We ran PET-OMat-S (machine-learned potential) on As at the Nb position in palmierite-type Ba3Nb2O8 (substituted fraction x = 1/4) and found that its ΔE_sub is 3.86 eV.
We ran DFT (PBEsol) on Au at the Ag position in tetragonal Sr2YAg2 [P4/mbm, tetragonal] (substituted fraction x = 1/12) and found that its ΔE_sub is -1.07 eV.
When Pb at the Ge position in trigonal GeSb4Se4 [P-3m1, trigonal] (substituted fraction x = 1/4) is calculated with hybrid DFT (HSE06) (remark: doubtful: it includes the strain energy of another functional's geometry), the ΔE_sub is -0.73 eV.
We ran r²SCAN+SOC on Nb at the Sc position in trigonal ScNi2P2 [P-3m1, trigonal] (substituted fraction x = 1/6) and found that its ΔE_sub is 1.15 eV.